Simulation summary

## Bi(NH3)5(H2O)2³⁺ (aq), distorted pentagonal bipyramidal, singlet
B3LYP-D4/C-PCM with no outer waters results
highest harmonic vibrational frequency: 3841 cm^-1

## Fe(NH3)3(H2O)3³⁺ (aq), octahedral sextet, five unpaired electrons
ωB97M-V/SMD//B3LYP-D4 with no outer waters results
intrinsic atomic orbital (IAO) charge of the Fe atom: 1.96 e
mean charge on an ammine (NH3) ligand from intrinsic atomic orbital analysis: 0.21 e
average intrinsic atomic orbital (IAO) charge per coordinated water molecule: 0.14 e
partial charge on the most positive H atom from intrinsic atomic orbital analysis: 0.453 e
spin population on Fe: 4.38

## amorphous gallium-zinc oxide (5:1 Ga:Zn), Ga atom (neighbours O at 1.81, 1.87, 1.90 and 1.92 Å; nearest metal Ga at 3.08 Å; 4.01 Å from the defect) at an O vacancy (charge +1; the missing O was bonded to 3 Ga; nearest metals Ga at 1.8 Å, Ga at 1.9 Å, Ga at 2.9 Å, Zn at 3.7 Å and Ga at 3.7 Å)
HSE06 on r2SCAN geometries results
remark: a learned potential made the glass; this form is never the stable one in HSE06
integrated s spin density within the atom's PAW sphere: 0.011 electrons
p component of the local spin magnetization in the PAW sphere: 0.009 electrons
spin-up minus spin-down d occupation in the atom's PAW sphere: 0.001 electrons

## Al2O3 (amorphous, 7.2 surface OH per nm²), Si atom (bonded to 4 Cl, and to O of the surface) of intact adsorbed SiCl4, surface coverage 0.90 nm⁻²
r2SCAN ΔSCF on r2SCAN+rVV10 geometries results
remark: not checked against measurements; one small patch, and a learned potential made the glass; the surface is metastable, as it has a lower form; a bond of the surface opens
ΔBE(Si 2p3/2) vs. gas-phase SiCl4 (reference Si bonded to 4 Cl): -1.54 eV
initial-state contribution to the Si 2p3/2 core-level shift relative to Si bonded to 4 Cl in gas-phase SiCl4: -0.58 eV
Si 2p3/2 core-level shift minus its initial-state part, relative to Si bonded to 4 Cl in gas-phase SiCl4: -0.96 eV